Calculated properties

[r2SCAN+rVV10] La5BiSb4 in Immm: product of resistivity and electron mean free path along the least favourable axis = 222 ×10⁻¹⁶ Ω m²